crystal; system; method; remark; result
TiN(100) (clean surface); "reaction [C2H3O2]* + HfCl4 → Cl* + [C2H3O2]HfCl3* at a full inhibitor layer of acetic acid (bound by AcOH → C2H3O2* + ½ H2; 5.6 per nm²), simulation cell cross-section 1.78 nm²"; rev-vdW-DF2//r2SCAN+rVV10; "not checked against measurements; from a constrained structure, not a true saddle"; "transition-state energy (relative to the separated reactants) 1.16 eV; activation barrier (from the adsorbed state) 1.44 eV"
amorphous SiO2 film surface with an areal OH density of 4.1/nm²; "reaction [C6H4N3]* + MoO2Cl2 → Cl* + [C6H4N3]MoO2Cl at a full inhibitor layer of benzotriazole (bound by benzotriazole + OH* → C6H4N3* + H2O; 2.1 per nm²), simulation cell cross-section 1.45 nm²"; r2SCAN+rVV10; "not checked against measurements; an unconfirmed saddle; one patch of a glass that a learned potential made; the slab has a lower form"; "transition-state energy (relative to the separated reactants) 0.30 eV; activation barrier (from the adsorbed state) 1.42 eV"
clean Mo(110) surface; "reaction Ru(EtCp)2 → C14H17Ru* + H* (by C-H scission; Ru(EtCp)2 = bis(ethylcyclopentadienyl)ruthenium) at a full inhibitor layer of 3-hexyne (bound by hexyne → C6H9* + ½ H2; 3.3 per nm²), simulation cell cross-section 1.54 nm²"; rev-vdW-DF2//r2SCAN+rVV10; "not checked against measurements; an unconfirmed saddle; the inhibitors move aside, over an unknown barrier"; "transition-state energy (relative to the separated reactants) 1.48 eV; activation barrier (from the adsorbed state) 2.18 eV; shift of the transition-state energy by the inhibitor (inhibited less uninhibited surface, each at its best site) 4.18 eV"
clean W(110) surface; "reaction Mo(MeCp)(CO)2(NO) → Mo(MeCp)(CO)(NO)* + CO* (Mo(MeCp)(CO)2(NO) = dicarbonyl(methylcyclopentadienyl)(nitrosyl)molybdenum) at a full inhibitor layer of acetylacetone (enol) (bound by Hacac → C5H7O2* + ½ H2; 2.7 per nm²), simulation cell cross-section 1.48 nm²"; optB88-vdW//r2SCAN+rVV10; "not checked against measurements; the top may be a constrained point on the way into the layer"; "transition-state energy (relative to the separated reactants) 1.71 eV; shift of the transition-state energy by the inhibitor (inhibited less uninhibited surface, each at its best site) 7.29 eV"
amorphous Si3N4 with 4.3 NH2 and 4.3 NH per nm²; "reaction N-H* + Ru(EtCp)(dmpd) → N-Ru(dmpd)* + EtCpH (Ru(EtCp)(dmpd) = (2,4-dimethylpentadienyl)(ethylcyclopentadienyl)ruthenium) at a full inhibitor layer of butanal (bound by butanal → C4H8O*; 0.9 per nm²), 1.16 nm² cell"; rev-vdW-DF2//r2SCAN+rVV10; "not checked against measurements; its edge-sharing tetrahedra may be unusually reactive; one patch of a glass that a learned potential made; the slab has a lower form"; "transition-state energy (relative to the separated reactants) 1.16 eV; shift of the transition-state energy by the inhibitor (inhibited less uninhibited surface, each at its best site) -0.01 eV; reaction energy (from the separated reactants to the adsorbed products) 0.51 eV; reaction energy (from the separated reactants to the separated products) 1.88 eV"
amorphous Al2O3 film surface with an areal OH density of 7.2/nm²; "reaction O-H* + MoCp2H2 → O-MoH2(C5H5)* + CpH (MoCp2H2 = bis(cyclopentadienyl)dihydridomolybdenum) at a full inhibitor layer of bis(dimethylamino)dimethylsilane (bound by SiMe2(NMe2)2 + H* → SiC4H12N* + C2H7N; 1.8 per nm²), less one molecule per cell,, simulation cell cross-section 1.11 nm²"; HSE06-D3(BJ)//r2SCAN+rVV10; "not checked against measurements; one patch of a glass that a learned potential made; the slab has a lower form"; "transition-state energy (relative to the separated reactants) 1.03 eV; activation barrier (from the adsorbed state) 2.28 eV; shift of the transition-state energy by the inhibitor (inhibited less uninhibited surface, each at its best site) 0.38 eV; reaction energy (from the separated reactants to the adsorbed products) 0.44 eV; reaction energy (from the separated reactants to the separated products) 0.78 eV"
amorphous TiO2 film surface with an areal OH density of 4.1/nm²; "reaction O-H* + MoCl5 → O-MoCl4* + HCl at a full inhibitor layer of butylphosphonic acid (bound by BuPO3H2 + OH* → PC4H10O3* + H2O; 3.4 per nm²), simulation cell cross-section 1.46 nm²"; r2SCAN+rVV10; "not checked against measurements; from a constrained structure, not a true saddle; one patch of a glass that a learned potential made"; "transition-state energy (relative to the separated reactants) 1.96 eV; activation barrier (from the adsorbed state) 2.70 eV; shift of the transition-state energy by the inhibitor (inhibited less uninhibited surface, each at its best site) 2.94 eV"
amorphous MoO3 with 4.1 OH/nm² (model of the native oxide on Mo); "reaction O-H* + HfCl4 → O-HfCl3* + HCl at a full inhibitor layer of aniline (bound by aniline + OH* → C6H6N* + H2O; 2.7 per nm²), simulation cell cross-section 1.46 nm²"; optB88-vdW//r2SCAN+rVV10; "not checked against measurements; from a constrained structure, not a true saddle; one patch of a glass that a learned potential made"; "transition-state energy (relative to the separated reactants) -0.82 eV; activation barrier (from the adsorbed state) 0.47 eV; shift of the transition-state energy by the inhibitor (inhibited less uninhibited surface, each at its best site) -0.16 eV"
amorphous HfO2 film surface with an areal OH density of 6.7/nm²; "reaction HfCl4 → HfCl3* + Cl* at a full inhibitor layer of benzenethiol (bound by PhSH + OH* → C6H5S* + H2O; 4.2 per nm²), simulation cell cross-section 1.19 nm²"; r2SCAN+rVV10; "not checked against measurements; one patch of a glass that a learned potential made"; "transition-state energy (relative to the separated reactants) 0.34 eV; activation barrier (from the adsorbed state) 0.93 eV; shift of the transition-state energy by the inhibitor (inhibited less uninhibited surface, each at its best site) 2.62 eV; reaction energy (from the separated reactants to the adsorbed products) 0.11 eV"
amorphous InGaZnO4 film surface with an areal OH density of 6.9/nm²; "reaction HfCl4 → HfCl4* (between the inhibitors) at a full inhibitor layer of (dimethylamino)trimethylsilane (bound by SiMe3(NMe2) + H* → SiC3H9* + C2H7N; 3.4 per nm²), less one molecule per cell,, simulation cell cross-section 1.16 nm²"; rev-vdW-DF2//r2SCAN+rVV10; "not checked against measurements; one patch of a glass that a learned potential made; the slab has a lower form; the top may be a constrained point on the way into the layer"; "transition-state energy (relative to the separated reactants) -0.05 eV; activation barrier (from the adsorbed state) 0.39 eV"
clean Pt(111) surface; "reaction [C4H9S]* + HfCl4 → Cl* + [C4H9S]HfCl3 at a full inhibitor layer of butanethiol (bound by BuSH → C4H9S* + ½ H2; 5.4 per nm²), simulation cell cross-section 1.67 nm²"; r2SCAN+rVV10; "not checked against measurements; from a constrained structure, not a true saddle; the products lie above the transition state"; transition-state energy (relative to the separated reactants) 1.13 eV
OH-covered Cu2O(100) (5.6 bridging OH per nm²), a model for native Cu oxide; "reaction O-H* + MoCl5 → O-MoCl4* + HCl at a full inhibitor layer of bis(dimethylamino)dimethylsilane (bound by SiMe2(NMe2)2 + H* → SiC4H12N* + C2H7N; 1.4 per nm²), less one molecule per cell,, simulation cell cross-section 1.43 nm²"; r2SCAN+rVV10; not checked against measurements; "transition-state energy (relative to the separated reactants) -2.45 eV; activation barrier (from the adsorbed state) 0.52 eV; shift of the transition-state energy by the inhibitor (inhibited less uninhibited surface, each at its best site) -0.21 eV; reaction energy (from the separated reactants to the adsorbed products) -2.72 eV; reaction energy (from the separated reactants to the separated products) -2.39 eV"
bare Cu(111); "reaction Hf(NMe2)4 → Hf(NMe2)3* + NMe2* (Hf(NMe2)4 = tetrakis(dimethylamido)hafnium) at a full inhibitor layer of 1-octanethiol (bound by OctSH → C8H17S* + ½ H2; 6.1 per nm²), 1.48 nm² cell"; optB88-vdW//r2SCAN+rVV10; "not checked against measurements; a structure isn't fully relaxed; a surface atom is drawn up, over an unknown barrier; from a constrained structure, not a true saddle; its electronic state is in doubt"; "transition-state energy (relative to the separated reactants) 2.85 eV; activation barrier (from the adsorbed state) 3.57 eV"
low-k organosilicate glass (SiCOH) with a 2:3 CH3:Si ratio (Si27C18O45H54 supercell); reaction Si-O + NH3 → Si-NH2 + H-O of one molecule with one Si-O bond, site selected for a low-energy activated complex, Si–O distance 1.64 Å, first shell of 3 O and 1 C for the attacked Si and 2 Si for the leaving O, Si–O–Si = 130°; rev-vdW-DF2 on r2SCAN+rVV10 geometries; "barely checked against measurements; the glass is a bond-switching model; probably about 0.2 eV too low, to judge by coupled cluster on molecules"; "transition-state energy (relative to the free gas and the empty glass) 0.93 eV; activation barrier (from the molecule's lowest state beside the bond) 1.07 eV"
bare C54-TiSi2(001); "reaction Ru(cymene)(chd) → Ru(cymene)* + chd* (with further changes of bonds; Ru(cymene)(chd) = (1,3-cyclohexadiene)(p-cymene)ruthenium), 1.57 nm² cell"; r2SCAN+rVV10; "this method missed its lab check on barriers; a higher saddle may lie on the way; the slab has a lower form"; transition-state energy (relative to the separated reactants) -2.31 eV
(2×1)-reconstructed Si(100) carrying one Cl on every dimer atom; "etch step (*Si)2SiCl2 + Cl(g) → (*Si)SiCl3 + *Si• (Cl• breaking the Si-Si back bond; once the site has reacted with 1 Cl2), 1.18 nm^2 surface supercell"; HSE06-D3(BJ)//r2SCAN+rVV10 with a ωB97M-V cluster correction; "r2SCAN+rVV10 missed its lab check on barriers; includes the strain of a crowded layer; semilocal DFT tends to lower or remove radicals' barriers; the path was followed in a higher electronic state; the saddle may be that of another motion; without the halogen atom's spin-orbit coupling"; transition-state energy (relative to the separated reactants) -0.12 eV
bare Ru(0001); "reaction Ta(NtBu)(NMe2)3 → Ta(NtBu)(NMe2)2* + NMe2* (Ta(NtBu)(NMe2)3 = (tert-butylimido)tris(dimethylamido)tantalum) at a full inhibitor layer of aniline (bound by aniline → C6H6N* + ½ H2; 1.9 per nm²), 1.57 nm² cell"; r2SCAN+rVV10; "not checked against measurements; from a constrained structure, not a true saddle"; "transition-state energy (relative to the separated reactants) 0.17 eV; activation barrier (from the adsorbed state) 1.33 eV; shift of the transition-state energy by the inhibitor (inhibited less uninhibited surface, each at its best site) 3.82 eV"
amorphous MgSiO3; reaction Si-O + NH3 → Si-NH2 + H-O of one molecule with one Si-O bond, at one 1.62 Å bond picked as typical, with the attacked Si bonded to 4 O, and the leaving O to 1 Si and 3 Mg at angles of 80°, 128° and 139° to the bond; r2SCAN on r2SCAN+rVV10 geometries; "barely checked against measurements; a learned potential made the glass; other bonds change too; probably about 0.2 eV too low, to judge by coupled cluster on molecules; the search is unsure in glasses with a metal; the highest of 3 saddles; counted from a lower form of the glass"; transition-state energy (relative to the free gas and the empty glass) 2.84 eV
amorphous hydrogenated silicon nitride (SiN:H) with 20 atomic percent hydrogen (simulation cell Si44N62H26); reaction Si-H + HF → Si-F + H2 of one molecule with one Si-H bond, for one 1.48 Å bond picked to give a low-energy transition state, where H bonded to 1 Si is displaced from a four-coordinate Si (H at 1.48 Å, N at 1.71, 1.76 and 1.79 Å); PBE0-D3(BJ) on r2SCAN+rVV10 geometries; "barely checked against measurements; the glass is a bond-switching model; other bonds change too; probably about 0.2 eV too low, to judge by coupled cluster on molecules; the highest of 2 saddles; a higher saddle may lie on the way"; "transition-state energy (relative to the free gas and the empty glass) 1.08 eV; activation barrier (from the molecule's lowest state beside the bond) 1.93 eV"
amorphous hydrogenated silicon carbonitride (a-SiCN:H) containing 39 at.% hydrogen (Si36N22C28H54 model); reaction Si-C + CH3OH → Si-OCH3 + H-C of one molecule with one Si-C bond, mean from a sample of 3 typical bonds; r2SCAN on r2SCAN+rVV10 geometries; "barely checked against measurements; the glass is a bond-switching model; probably about 0.2 eV too low, to judge by coupled cluster on molecules; many such bonds gave no path"; "transition-state energy (relative to the free gas and the empty glass) 2.91 eV; activation barrier (from the molecule's lowest state beside the bond) 3.15 eV"
organosilicate glass (SiCOH) with CH3/Si = 1 (Si22C22O33H66 model); reaction Si-CH3 + HF → Si-F + CH4 of one molecule with one Si-CH3 bond, at a typical Si–C linkage of 1.84 Å, target Si bonded to 3 O and 1 C, leaving C to 3 H and 1 Si, with Si–C–X angles of 109°, 111° and 113°; PBE0-D3(BJ) on r2SCAN+rVV10 geometries; "barely checked against measurements; the glass is a bond-switching model; probably about 0.2 eV too low, to judge by coupled cluster on molecules"; "transition-state energy (relative to the free gas and the empty glass) 1.62 eV; activation barrier (from the molecule's lowest state beside the bond) 1.99 eV"
amorphous hydrogenated silicon carbonitride (a-SiCN:H) containing 21 at.% hydrogen (Si46N32C26H28 model); reaction Si-C + H2O → Si-OH + H-C of one molecule with one Si-C bond, mean from a sample of 3 typical bonds; r2SCAN on r2SCAN+rVV10 geometries; "barely checked against measurements; the glass is a bond-switching model; this glass's gap and easiest reactions may be those of defects; probably about 0.2 eV too low, to judge by coupled cluster on molecules; many such bonds gave no path"; transition-state energy (relative to the free gas and the empty glass) 1.83 eV
hydrogenated amorphous silicon, with 10% H (modelled as H12Si108); reaction Si-H + H2 → Si-H + H2 of one molecule with one Si-H bond, at one 1.5 Å bond picked for a low product, with the attacked Si bonded to 1 H and 3 Si, and the leaving H to 1 Si; PBE0-D3(BJ) on r2SCAN+rVV10 geometries; "barely checked against measurements; a learned potential made the glass; other bonds change too; some cells of the glass have a lower form; probably about 0.2 eV too low, to judge by coupled cluster on molecules; counted from a lower form of the glass"; transition-state energy (relative to the free gas and the empty glass) 2.37 eV
methylated silica glass (SiCOH) with three Si atoms per methyl group (simulation cell Si30C10O55H30); reaction Si-O + NH3 → Si-NH2 + H-O of one molecule with one Si-O bond, mean from a sample of 3 typical bonds; r2SCAN on r2SCAN+rVV10 geometries; "barely checked against measurements; the glass is a bond-switching model; probably about 0.2 eV too low, to judge by coupled cluster on molecules"; "transition-state energy (relative to the free gas and the empty glass) 1.90 eV; activation barrier (from the molecule's lowest state beside the bond) 1.50 eV"